Simulation summary

| formula | space group | functional | remark | result | observed |
|---|---|---|---|---|---|
| Mg4W3TeO16 | P2 | DD-r2SCANH with spin-orbit coupling | - | computed band gap 5.59 eV | - |
| Rb2PrTe2Br | P-3m1 | r2SCAN+rVV10 | 4f moments left out | net magnetic moment 0.00 μB per atom | - |
| Sc37Si30S7 | Cmm2 | r²SCAN | - | mean surface energy of the equilibrium shape 0.70 J/m²; share of the equilibrium shape on its main form of face 58 %; flatness of the equilibrium shape 2.87; elongation of the equilibrium shape 1.09; sphericity of the equilibrium shape 0.73; formation energy of a 5 nm particle -0.929 eV per atom | - |
| Sr4SiTeSe | I212121 | r2SCAN+rVV10 | - | shear modulus 21 GPa; Young's modulus 53 GPa | - |
| Zr4SnB2N2 | P-6m2 | r²SCAN | - | density 7.16 g/cm³; energy above competing phases 87 meV/atom; cohesive energy 6.58 eV/atom; states at Fermi level 0.53 per eV per atom | - |
| KFe12Sn3Sb3 | P-62m | r²SCAN | - | largest atomic moment 2.76 μB; magnetisation 1.06 T; size of the spin polarisation at Fermi level 24 %; lead of parallel spins over the best other order 17 meV per magnetic atom | - |
| TlBi11In20O48 | C2 | r2SCANh | - | computed least direct gap 3.00 eV; computed band gap with spin-orbit coupling 2.83 eV; density 7.87 g/cm³; energy above competing phases 113 meV/atom | - |
| NbTe | P63/m | r²SCAN | - | net magnetic moment 0.00 μB per atom | - |
| SrCrO4 | I41/a | r²SCAN | - | density 4.07 g/cm³; energy above competing phases 14 meV/atom; cohesive energy 5.30 eV/atom | SrCrO4 (monoclinic, P21/c): density 3.895 g/cm³ (288 K) |
| InSbF6 | R-3 | r2SCAN+rVV10 | - | volume 15.2 Å³ per atom | - |
| BaCuAl4Si2 | R-3m | r²SCAN | - | computed band gap 0.00 eV | - |
| Ba4Zn4Ge19(100) surface | I-43m | r²SCAN | - | work function 3.68 eV | - |